* rock-salt RbBr, (110) facet, 14.5 Å slab: HSE06 calculated direct band gap 4.898 eV; vs measured: bulk RbBr (Fm-3m): band gap = 7.7 eV (single crystal)
* HfTiO4 in P2_1, (100) facet, 9.9 Å slab: HSE06 calculated direct band gap 3.874 eV